Calculated properties

At the DFT-HSE06 level, Ag4(SeO3)Se [P2_13, cubic] (spin-paired calculation) shows a calculated minimum direct energy gap of 1.31 eV and a crystallographic density D_x of 6.40 g/cm³.